Computed values

SevenNet-l3i5 (machine-learned potential) predicts that tetragonal Ba2TiPbO6 (P4/mmm) has a lowest optical-branch frequency at the BZ center (negative for an imaginary mode) of -331.5 1/cm.
PET-OMAD-S+D3(BJ) (machine-learned potential) predicts that Mg2Cd3Hg3S8 (P222) has a lowest optical-branch frequency at the BZ center (negative for an imaginary mode) of 20.20 1/cm.
GGA-PBE gives rhombohedral Li2SnMoO6 (R3) a lowest optical-branch frequency at the BZ center (negative for an imaginary mode) of 149.6 1/cm, an average ε_∞ of 5.830, a static refractive index n(0) averaged over directions of 2.414 and a n_e − n_o of 0.068.
GGA-PBE predicts that 4H-ZnS has a lowest optical-branch frequency at the BZ center (negative for an imaginary mode) of 54.30 1/cm, an average ε_∞ of 5.884, a static refractive index n(0) averaged over directions of 2.426 and a n_e − n_o of 0.011. In the lab, ZnS (phase not stated) shows an electronic permittivity of 5.13. In the lab, ZnS (wurtzite, P63mc) shows a size of the birefringence of 0.004 (single crystal, at 1400 nm). In the lab, ZnS (zincblende, F-43m) shows a refractive index of 2.36 (single crystal, n0).
PET-OMat-S (machine-learned potential) gives trigonal ordered Cd0.5Hg0.5S0.5Se0.5 (P3m1) (uniaxial strain ε = +1.5% along [11-20]) a lowest optical-branch frequency at the BZ center (negative for an imaginary mode) of 31.35 1/cm.
PET-OMat-S (machine-learned potential) gives CdZnTe2 (P-4m2) a lowest optical-branch frequency at the BZ center (negative for an imaginary mode) of 43.55 1/cm.
r²SCAN predicts that In3PAs2 (Pmm2) (+2% biaxial strain in the (001) plane) has a lowest optical-branch frequency at the BZ center (negative for an imaginary mode) of 44.71 1/cm.
GGA-PBEsol predicts that hexagonal InGaO3 (P63/mmc) has a lowest optical-branch frequency at the BZ center (negative for an imaginary mode) of 83.62 1/cm.
SevenNet-0 (machine-learned potential) gives B20 CoGe (P213) a lowest optical-branch frequency at the BZ center (negative for an imaginary mode) of 100.9 1/cm.
MACE-MPA-0 (machine-learned potential) predicts that TiRuIrAl (P4mm) (+3.6% biaxial strain in the (110) plane) has a lowest optical-branch frequency at the BZ center (negative for an imaginary mode) of 101.3 1/cm.
MACE-MPA-0+D3(BJ) (machine-learned potential) gives monoclinic In6P4SbAs (Cm) a lowest optical-branch frequency at the BZ center (negative for an imaginary mode) of 46.14 1/cm.
PET-OMat-S (machine-learned potential) gives tetragonal MgGa2GeN4 (I-4) a lowest optical-branch frequency at the BZ center (negative for an imaginary mode) of 196.9 1/cm.